zinc-blende GaSb (F-43m, #216), W<sub>Ga</sub>, charge state +1, 2 unpaired electrons, free-carrier scattering neglected, defect concentration 1 × 10²⁰ cm⁻³ by r2SCAN + T-matrix and Boltzmann transport (remark: this method missed its lab check on dopants that give free carriers; the defect's scattering is probably a little low; leaves out scattering by the defect's spin or reorientation) => mean defect scattering rate of 0.5 THz phonons 0.12 ns⁻¹, mean defect scattering rate of 1 THz phonons 3.3 ns⁻¹, mean defect scattering rate of 1.5 THz phonons 39 ns⁻¹, mean defect scattering rate of 2 THz phonons 37 ns⁻¹, mean defect scattering rate of 3 THz phonons 10 ns⁻¹